Calculated properties

When BaCaTi2O6 in Amm2 is calculated with r2SCAN+rVV10, the formation energy is -3.5 eV/atom.